Sc4GeCBi (space group P21/m), antimony on the bismuth site (SbBi), 1 in 4 / DFT-HSE06 / ΔE_sub -0.6 eV
Cs2AgAuCl2Br4 (space group I4/mmm) / mBEEF / directionally averaged hole effective mass (harmonic mean) 0.409 mₑ